compound & symmetry & case & theory & remark & largest on-site spin moment [μ_B] \\
\hline
HoSCl & Pmmn, orthorhombic & [001] axis strained uniaxially by +0.75% & HSE06+D3(BJ) & doubtful: the run may have ended in a false, metastable or unconverged electronic or spin state & 3.949 \\